Computed values

MgTi2Au3 (P4/mmm)
functional: HSE06 hybrid DFT
density of states within about 0.2 eV of the Fermi level: 0.486 states/eV per atom
spin polarisation near the Fermi level: 14.65 %
largest spin moment on one atom: 0.892 μB